DFT results

gas-phase dissociation Mo(iPrCp)2H2⁺ → Mo(iPrCp)2H⁺ (rearranged) + H
functional: ωB97M-V//ωB97X-D3(BJ)
remark: not checked against measurements; a ground state's spin is unsure
0 K dissociation energy: 2.65 eV

gas-phase dissociation IrCp(thf)⁺ → IrCp + THF⁺, thf: tetrahydrofuran
functional: ωB97M-V//ωB97X-D3(BJ)
remark: not checked against measurements
0 K dissociation energy: 5.13 eV

SiH3⁻ loss from AlH(SiH3)⁻ to form AlH in the gas phase
functional: ωB97M-V//ωB97X-D3(BJ)
remark: not checked against measurements
0 K dissociation energy: 1.51 eV

gas-phase formation of Cl⁻ and GeCl(OH2) from the loosely held adduct GeCl2(OH2)⁻
functional: ωB97M-V//ωB97X-D3(BJ)
remark: not checked against measurements
0 K dissociation energy: 1.92 eV

gas-phase dissociation Ga(allyl)Me2⁻ → Ga(allyl)Me⁻ + CH3
functional: ωB97M-V//ωB97X-D3(BJ)
remark: not checked against measurements
0 K dissociation energy: 1.95 eV

the gas-phase dissociation Al(tBu)3⁺ → Al(tBu)2 + tBu⁺
functional: ωB97M-V//ωB97X-D3(BJ)
remark: not checked against measurements
0 K dissociation energy: 2.09 eV

gas-phase dissociation PMe2(OtBu)⁺ → PMe2⁺ + OtBu
functional: ωB97M-V//ωB97X-D3(BJ)
remark: not checked against measurements
0 K dissociation energy: 3.96 eV

the gas-phase dissociation WF2(NH2)⁺ → WF(NH2) + F⁺
functional: ωB97M-V//ωB97X-D3(BJ)
remark: not checked against measurements; a ground state's spin is unsure
0 K dissociation energy: 15.27 eV

the gas-phase dissociation GaH(OH2)⁺ → Ga(OH2)⁺ + H
functional: ωB97M-V//ωB97X-D3(BJ)
remark: not checked against measurements
0 K dissociation energy: 0.56 eV

the gas-phase dissociation AgCl(PMe3)⁻ → Ag(PMe3)⁻ (as loosely held pieces) + Cl
functional: ωB97M-V//ωB97X-D3(BJ)
remark: not checked against measurements; the ion is at best metastable; a dipole-bound anion wouldn't show in this basis
0 K dissociation energy: 3.64 eV

the gas-phase dissociation In(NHMe)3⁻ → In(NHMe)2⁻ + NHMe
functional: ωB97M-V//ωB97X-D3(BJ)
remark: not checked against measurements
0 K dissociation energy: 1.32 eV

the gas-phase dissociation HtBu-amd⁺ → (CH3)2CNHC(CH3)NC(CH3)3 + CH3⁺, parent molecule: N,N'-di-tert-butylacetamidine
functional: ωB97M-V//ωB97X-D3(BJ)
remark: not checked against measurements
0 K dissociation energy: 5.90 eV

gas-phase dissociation SiH3(OAc)⁺ (in loosely held pieces) → SiH3 + OAc⁺ (rearranged)
functional: ωB97M-V//ωB97X-D3(BJ)
remark: not checked against measurements
0 K dissociation energy: 2.70 eV

anion dissociation (OsF6⁻ → OsF5⁻ + F, gas phase)
functional: ωB97M-V//ωB97X-D3(BJ)
remark: not checked against measurements
0 K dissociation energy: 4.74 eV

gas-phase dissociation MoCp2Cl2⁺ → MoCp2Cl + Cl⁺
functional: ωB97M-V//ωB97X-D3(BJ)
remark: not checked against measurements
0 K dissociation energy: 9.16 eV

the gas-phase dissociation SbClBr⁺ → SbCl⁺ + Br
functional: ωB97M-V//ωB97X-D3(BJ)
remark: not checked against measurements
0 K dissociation energy: 2.73 eV

gas-phase dissociation GeMe(OMe)3⁻ → Ge(OMe)3⁻ + CH3
functional: ωB97M-V//ωB97X-D3(BJ)
remark: not checked against measurements; the ion is at best metastable
0 K dissociation energy: 0.44 eV

unimolecular decomposition MoF5(SH)⁻ → SH + MoF5⁻ in vacuum
functional: ωB97M-V//ωB97X-D3(BJ)
remark: not checked against measurements; far from the other functionals
0 K dissociation energy: 1.99 eV

gas-phase dissociation pyrazine⁻ → C4H3N2 (SMILES [c]1cnccn1) + H⁻
functional: ωB97M-V//ωB97X-D3(BJ)
remark: not checked against measurements; more diffuse functions might bind the anion more; the ion is at best metastable
0 K dissociation energy: 3.83 eV

the gas-phase dissociation RhH(chd)⁻ → RhH⁻ + chd, chd: 1,3-cyclohexadiene
functional: ωB97M-V//ωB97X-D3(BJ)
remark: not checked against measurements
0 K dissociation energy: 1.93 eV

the gas-phase dissociation ZrEt⁻ → Zr + C2H5⁻
functional: ωB97M-V//ωB97X-D3(BJ)
remark: not checked against measurements; an atom's spin-orbit lowering may be too small
0 K dissociation energy: 3.19 eV

anion dissociation (SbO(OH)2⁻ → Sb(OH)2⁻ + O, gas phase)
functional: ωB97M-V//ωB97X-D3(BJ)
remark: not checked against measurements
0 K dissociation energy: 5.52 eV

gas-phase unimolecular decomposition of the Nb(O)H cation to NbO + H⁺
functional: ωB97M-V//ωB97X-D3(BJ)
remark: not checked against measurements
0 K dissociation energy: 8.69 eV

gas-phase dissociation Ge(OMe)3⁻ → Ge(OMe)2⁻ + OCH3
functional: ωB97M-V//ωB97X-D3(BJ)
remark: not checked against measurements
0 K dissociation energy: 3.80 eV

dissociation of RhF(OH)⁻ into Rh(OH) and F⁻ in the gas phase
functional: ωB97M-V//ωB97X-D3(BJ)
remark: not checked against measurements
0 K dissociation energy: 3.18 eV

dissociation of OsI4⁻ into OsI3 and I⁻ in the gas phase
functional: ωB97M-V//ωB97X-D3(BJ)
remark: not checked against measurements
0 K dissociation energy: 2.55 eV

gas-phase dissociation Ir(acac)(CO)⁺ → Ir(CO) + acac⁺ (rearranged), acac: acetylacetonato
functional: ωB97M-V//ωB97X-D3(BJ)
remark: not checked against measurements
0 K dissociation energy: 4.46 eV

the gas-phase dissociation ZrF4(OMe2)⁺ (in loosely held pieces) → ZrF3(OMe2)⁺ + F
functional: ωB97M-V//ωB97X-D3(BJ)
remark: not checked against measurements
0 K dissociation energy: 2.18 eV

loss of a neutral Cd atom from gaseous CdH⁺ to give H⁺
functional: ωB97M-V//ωB97X-D3(BJ)
remark: not checked against measurements
0 K dissociation energy: 6.79 eV

the gas-phase dissociation P(NH2)2⁺ → P(NH2) + NH2⁺
functional: ωB97M-V//ωB97X-D3(BJ)
remark: not checked against measurements; a ground state's spin is unsure
0 K dissociation energy: 8.58 eV

gas-phase dissociation Cu(nacnac)(CO)⁻ → Cu(CO) + nacnac⁻, nacnac: N,N'-dimethyl-2,4-pentanediiminato
functional: ωB97M-V//ωB97X-D3(BJ)
remark: not checked against measurements; more diffuse functions might bind the anion more; the ion is at best metastable
0 K dissociation energy: 2.43 eV

the gas-phase dissociation GeHF3⁻ → GeHF2⁻ + F
functional: ωB97M-V//ωB97X-D3(BJ)
remark: not checked against measurements
0 K dissociation energy: 3.40 eV